First-principles data

Zr2TaGe2 (P4/mbm)
functional: r2SCAN+rVV10
ΔE_f: -0.8 eV atom⁻¹

Hg8Cd15ReSe16S8 (P1)
functional: r2SCAN
ΔE_f: -0.5 eV atom⁻¹

K4BaNb5O15 (C2/m)
functional: r2SCAN
ΔE_f: -2.9 eV atom⁻¹

Bi2MgO6 (P42/mnm)
functional: r2SCAN+U+rVV10
ΔE_f: -1.5 eV atom⁻¹

cubic CdBe26Se27 (F-43m, No. 216), spin-unpolarized
functional: r2SCAN
ΔE_f: -0.9 eV atom⁻¹

AlB2-type hafnium diboride (P6/mmm, No. 191)
functional: r2SCAN
ΔE_f: -1.1 eV atom⁻¹
expt.: formation enthalpy = -336.1 kJ/mol (298 K)

tetragonal Cu16Cd8Sn7MoTe32 (I-42m, No. 121)
functional: r2SCAN+rVV10
ΔE_f: -0.2 eV atom⁻¹

tetragonal ordered Mg0.25Hg0.5Zn0.25Se (I-4, No. 82)
functional: r2SCAN+rVV10
ΔE_f: -0.7 eV atom⁻¹

Li2Ti2Sb2O (I4/mmm)
functional: r2SCAN+rVV10
ΔE_f: -1.3 eV atom⁻¹

α-Hg (R-3m), no spin
functional: r2SCAN+rVV10
ΔE_f: 0.0 eV atom⁻¹

orthorhombic lanthanum cuprate
functional: r2SCAN
ΔE_f: -2.8 eV atom⁻¹

orthorhombic Th5GeSe4 (Immm, No. 71)
functional: r2SCAN+rVV10
ΔE_f: -1.6 eV atom⁻¹

monoclinic RbGaSe2 (C2/c, No. 15)
functional: r2SCAN+rVV10
ΔE_f: -1.1 eV atom⁻¹

rhombohedral Pt9Ag17Sn (R3m, No. 160)
functional: r2SCAN
ΔE_f: -0.1 eV atom⁻¹

Pd2S3 (Cmcm)
functional: r2SCAN+rVV10
ΔE_f: -0.3 eV atom⁻¹

tetragonal lead(II) oxide
functional: vdW-DF-cx
ΔE_f: -1.1 eV atom⁻¹
expt.: formation enthalpy = -219 kJ/mol (litharge, 298 K)

tetragonal Ni5GeSe2 (I4/mmm, No. 139)
functional: r2SCAN
ΔE_f: -0.3 eV atom⁻¹

rhombohedral Zr3Ta2C5 (R-3m, No. 166)
functional: PBEsol
ΔE_f: -0.9 eV atom⁻¹

orthorhombic BaZn2O3 (Pna21, No. 33)
functional: r2SCAN
ΔE_f: -2.0 eV atom⁻¹

CdCN2 (I-42d)
functional: r2SCAN
ΔE_f: 0.0 eV atom⁻¹

orthorhombic Pd3Bi (Pmma, No. 51)
functional: r2SCAN+rVV10
ΔE_f: -0.3 eV atom⁻¹

tetragonal Sc4AsS3 (I4/mmm, No. 139)
functional: r2SCAN+rVV10
ΔE_f: -2.0 eV atom⁻¹

orthorhombic NiRhAs (Pnma, No. 62)
functional: r2SCAN
ΔE_f: -0.4 eV atom⁻¹

orthorhombic SiTe (silicon monotelluride) (Cmc21, No. 36)
functional: r2SCAN+rVV10
ΔE_f: 0.0 eV atom⁻¹